According to MGGAC, La$_3$Mg$_2$O$_8$Y (Amm2, no. 38) (remark: doubtful) has an orientationally averaged effective hole mass (harmonic average) of 1.724 m_e.

At the EV93 level, C$_4$H$_9$N$_7$ (P2$_1$/m, no. 11) (at 2 GPa) (remark: doubtful) shows an orientationally averaged effective hole mass (harmonic average) of 8.939 m_e.